First-principles data

## tin(IV) selenide (SnSe2) (space group R-3m), +3% uniaxial strain along [11-20], other dimensions held
HSE03 results
calculated band gap: 0.87 eV
observed: unstrained SnSe2 (P-3m1): band gap = 1.03 eV

## BaLa2O2 (space group I4/mmm)
AM05 results
remark: doubtful: it relaxed to a cell whose proportions differ from the given one's by over 8%
formation energy: -2.18 eV/atom

## Pt3Ni4 (space group Immm), spins ferromagnetic
r²SCAN results
net magnetic moment μ: 0.65 μB/atom

## Pt7Al (space group Fm-3m), at 2 GPa
MEAM (force field) results
volume per atom: 14.7 A^3/atom

## orthorhombic-I zirconium oxide (space group Pbca), +3% shear strain between [010] and [001]
TPSSh results
calculated band gap: 4.78 eV
observed: unstrained ZrO2 (phase not stated): band gap = 5.8 eV

## La2Te2S (space group R-3m), -1.5% biaxial strain in the (0001) plane
TASK results
CBM effective mass: 0.62 mₑ

## SrCu2O3 (space group Pmmn), at 20 GPa
PBEsol results
volume per atom: 11.1 A^3/atom

## VRe2 (space group Fd-3m)
BLYP results
remark: doubtful
volume per atom: 16.5 A^3/atom

## Cd3Zn5S6Te2 (space group P3m1), -0.8% biaxial strain in the (0001) plane
HSE06 results
lattice constant a: 4.055 Å
cell parameter along the c axis: 26.91 Å
calculated density: 4.819 g/cm³
nearest-neighbor distance averaged over all atoms: 2.426 Å
smallest first-neighbour distance of tellurium: 2.576 Å
distance from Te to its farthest first-shell neighbor: 2.811 Å

## Tl4MnHfF12 (space group R-3m), at 6 GPa
PBEsol results
lattice constant a: 5.723 Å
cell parameter along the c axis: 27.90 Å
calculated density: 8.049 g/cm³
nearest-neighbor distance averaged over all atoms: 2.107 Å
average nearest-neighbor distance at the 6-coordinate Hf site: 1.997 Å

## Mn2Co4AlSn (space group R-3m)
PET-OMat-S (machine-learned potential) results
C44: 84.11 GPa
Voigt-Reuss-Hill Poisson ratio ν_VRH: 0.274
speed of sound (longitudinal, polycrystalline): 6.053 km/s
polycrystalline transverse sound velocity: 3.380 km/s
θ_D from elastic constants: 483.2 K

## Bi2YS4Cl (space group C2/m)
M06-HF results
calculated direct band gap: 7.326 eV

## Gd2BiO2 (space group I4/mmm), -2% biaxial strain in the (001) plane
PBEsol results
mean density of states in a window of roughly ±0.2 eV centred on E_F: 0.135 states/eV per atom
spin polarization ratio near the Fermi energy: -11.96 %
maximum local spin moment: 6.823 μB
elastic strain energy: 9.108 meV atom⁻¹
avg. in-plane stress (+ = tension): -3.712 GPa

## AgCu3Au3In (space group P-6m2), at 9 GPa
HSE06 results
mean density of states in a window of roughly ±0.2 eV centred on E_F: 0.174 states/eV per atom

## ordered Ge0.5Si0.5O2 (space group P-421m), +0.8% biaxial strain in the (001) plane
PBEsol results
calculated band gap: 2.74 eV

## pyrochlore Bi2Sn2O7 (space group Fd-3m), -1% biaxial strain in the (110) plane
DD-r2SCANH results
calculated direct band gap: 4.645 eV

## Sn3Si5C6Ge2 (space group P3m1)
LDA results
mean density of states in a window of roughly ±0.4 eV centred on E_F: 0.147 states/eV per atom

## Y4CoRh5Sn4 (space group Pm)
r²SCAN results
remark: doubtful: it includes the strain energy of another functional's geometry
formation energy: -0.78 eV/atom

## Bi2InSbTe6 (space group Pm)
r2SCAN+rVV10 results
lattice constant a: 7.461 Å
unit-cell parameter b: 4.330 Å
cell parameter along the c axis: 10.65 Å
calculated density: 7.034 g/cm³
nearest-neighbor distance averaged over all atoms: 3.013 Å
interaxial angle β in the conventional cell: 102.9 degrees

## L12 PtCu3, +2% biaxial strain in the (110) plane, other dimensions held
PBEsol results
mean density of states in a window of roughly ±0.2 eV centred on E_F: 0.481 states/eV per atom
elastic strain energy: 12.76 meV atom⁻¹
avg. in-plane stress (+ = tension): 7.933 GPa

## BaLi4Sb2 (space group R-3m)
HSE06 results
E_onset (α = 10 μm⁻¹): 2.047 eV
reflectivity at 589 nm: 36.65 %
refractive index n (λ = 589 nm): 3.952
extinction coefficient k at 589 nm: 0.658
refractive index n (λ = 193 nm): 1.006
extinction coefficient k at 193 nm: 1.959

## Co6HfGe4 (space group P-6m2)
PET-OMat-S (machine-learned potential) results
formation energy: -0.32 eV/atom

## Li2HfZr3N6 (space group Cm), at 4 GPa
HSE06 results
calculated direct band gap: 2.871 eV

## Cd2Zn4S2TeSe3 (space group Cm), +1% uniaxial strain along [001]
Stillinger-Weber (force field) results
elastic strain energy: 0.714 meV atom⁻¹
σ_uniaxial (tensile > 0): 0.924 GPa

## SrBa4Se4S (space group Immm)
HSE06 results
volume per atom: 34.7 A^3/atom

## Ti2Ag5 (space group I4/mmm), +1.5% uniaxial strain along [100]
r²SCAN results
calculated band gap: 0.00 eV

## 1T-niobium disulphide, at 2 GPa
PBEsol+DMFT results
largest persistent d-electron local moment in the paramagnet: 0.152 μB
largest instantaneous d-shell magnetic moment: 1.673 μB
mass enhancement m*/m: 1.106

## Ni3Ga (space group I4/mmm)
PBEsol results
θ_D from elastic constants: 429.0 K

## FePtCu2 (space group I-4m2)
MACE-MPA-0 (machine-learned potential) results
volume per atom: 13.0 A^3/atom

## FeCoSi (space group P63/mmc)
PET-OMat-S (machine-learned potential) results
volume per atom: 11.1 A^3/atom

## NaBaAgTiS4 (space group I-4)
PET-OMat-S (machine-learned potential) results
volume per atom: 25.3 A^3/atom

## Ta2NbAl5 (space group I4/mmm)
PBEsol results
remark: without LO-TO splitting
top zone-centre optical mode: 329 cm^-1